crystal & case & method & Bader charge of Ca (average) [e] & Bader charge of Hf (average) [e] & Bader charge of Zr (average) [e] & Bader charge of W (average) [e] & Bader charge of O (average) [e] \\
\hline
Hf$_{0.5}$Zr$_{0.5}$O$_{2}$ with the monoclinic P21/c structure and dual cation substitution by Ca (3.12%) and W (3.12%) & unstressed, disorder represented by a single Hf$_{15}$Zr$_{15}$CaWO$_{64}$ quasirandom cell & r2SCAN+rVV10 & 1.57 & 2.72 & 2.68 & 3.13 & -1.34 \\